As2FeTa6 (P-62m) | r2SCAN | modulus of rigidity (G) 90.6 GPa | elastic modulus (E) 239 GPa | transverse contraction ratio 0.32 | D_calc 14.6 g/cm3 | bulk modulus (K) 216 GPa | universal anisotropy index (5G_V/G_R + K_V/K_R − 6) 0.02
CoHfIn (Cmcm) | r2SCAN | (ρλ)_max (worst transport axis) 39.7 ×10⁻¹⁶ Ω m²
La4MgNi2 (Cc) | r2SCAN | n(La 5d) per atom summed over filled states 2.5 | DOS-weighted average of E − E_F over occupied La 5d states -1.51 eV | n(La 4f) per atom summed over filled states 0.2 | DOS-weighted average of E − E_F over occupied La 4f states -1.36 eV | n(Ni 3d) per atom summed over filled states 8.8 | DOS-weighted average of E − E_F over occupied Ni 3d states -2.03 eV
Mn2SnCl6 (P-31m) | r2SCAN+U+rVV10 shifted to the HSE06 gap | refractive index extrapolated to infinite wavelength 1.99 | ε_∞ 3.97 | n(589 nm) 2.06 | optical anisotropy Δn in the long-wavelength limit 0.000 | double refraction for 589 nm light 0.003 | ν_d 18
NaCe3GeS7 (P63) | r2SCAN | magnitude of the Ge quadrupole coupling constant 9.86 MHz | highest pure quadrupole resonance frequency of germanium 1.64 MHz
NaFe2(SO3)2(OH)·H2O (P-1) | r2SCAN+U+rVV10 | hole effective mass along a direction 4° from [111] 10 m_0
Al2CoRu (P4/mmm), ruthenium-99 Mössbauer spectra | r2SCAN | chemical isomer shift of Ru relative to ruthenium metal -0.36 mm/s | quadrupole coupling eQV_zz at the Ru site -0.08 mm/s | principal component of the electric field gradient at the ruthenium site -1.09 ×10²¹ V/m² | EFG asymmetry parameter η at the Ru site 0.93
GaKSe3 (P1) | r2SCAN+rVV10 shifted to the HSE06 gap | optical absorption edge at 1 μm⁻¹ (direct transitions only) 2.86 eV | calculated blueshift of the absorption onset from the bandgap 0.14 eV | optical absorption edge at 10 μm⁻¹ (direct transitions only) 3.32 eV | direct absorption coefficient at 589 nm 0.00 per μm | maximum theoretical PV efficiency for a 0.5-micrometer-thick absorber (direct absorption only) 5.8 %